1. amorphous SiO2 with 4.1 OH per nm², surface Si atom (bonded to 3 O, and to F of the adsorbate; 3.6 Å below the adsorbate-free surface's top heavy atom) beside reacted WF6 (split into F5W (on O) and F (on Si)), coverage 0.69 per nm²: PBEsol ΔSCF on r²SCAN+rVV10 geometries (remark: its lab check passed, but had no case like this; one small patch, and a learned potential made the glass; the surface is metastable, as it has a lower form; other products may be lower) BE(Si 2p3/2) relative to E_vac of the surface prior to adsorption (single-line experimental calibration) 108.93 eV, Si 2p3/2 core-level shift with respect to the substrate line 0.34 eV
2. 2×1-reconstructed Si(100) slab with both atoms of every dimer singly Cl-terminated, surface Si atom (bonded to 3 Si, and to I of the adsorbate; 1.9 Å below the adsorbate-free surface's top heavy atom) beside reacted HfI4 (split into ClHfI3 (with Cl from the slab, with no bond to the surface) and I (on Si)), 0.85 nm⁻² coverage: r²SCAN ΔSCF on r²SCAN+rVV10 geometries (remark: its lab check passed, but had no case like this; other products may be lower) BE(Si 2p3/2) relative to E_vac of the surface prior to adsorption (single-line experimental calibration) 105.56 eV, Si 2p3/2 core-level shift with respect to the substrate line 0.63 eV, initial-state component of the Si 2p3/2 binding energy shift with respect to the substrate line 0.52 eV, screening component of the substrate-referenced silicon 2p3/2 binding-energy shift 0.11 eV